First-principles data

VASP (PBEsol) predicts that a 4H-SiC crystal grown in hydrogen (10^−1 bar, 1500 °C, anion share 1) with Al incorporated at 10^17.8 cm⁻³ and then heat-treated at 1200 °C (remark: hydrogen from H2 or its compound with the anion, whichever gives it the lower chemical potential; an upper limit) has a log10 of the compensating charge per cm³ of 12.

PBE gives orthorhombic Ba$_{3}$Ca$_{2}$LaSi$_{3}$ in Pmmn an energy above competing phases of 49 meV/atom and a states at Fermi level of 0.63 per eV per atom.

an optimally tuned hybrid predicts that orthorhombic NaVO$_{3}$·H$_{2}$O in Pna2$_{1}$ has a theoretical band gap of 5.64 eV.

r2SCAN predicts that Fe2TiSb in Fm-3m has a net magnetic moment of 0.00 μB/atom.

r²SCAN+rVV10 gives CsSbO3 in R-3 a net magnetic moment of 0.00 μB/atom.

Our DFT code (LDA) predicts that Sc in Cu at 450 °C and −0.8 GPa (remark: positive pressure is hydrostatic tension) has a solute-vacancy binding energy of 0.311 eV, a solute's relaxation volume of 8.56 Å³, an attempt frequency of 5.98 THz and a log10 of the solute's D in cm²/s of -15.21.

VASP (PBE) gives Si3Ge on Si at +1% strain, with Ga–Sb pairs (remark: positive if it keeps its carrier in the second material) a valence band offset of 0.445 eV and a conduction band offset of -0.499 eV.

r2SCAN predicts that cubic Be$_{4}$P$_{6}$N$_{12}$S in I-43m has a density of 2.95 g/cm³, an energy above competing phases of -1 meV/atom and a cohesive energy of 5.06 eV/atom.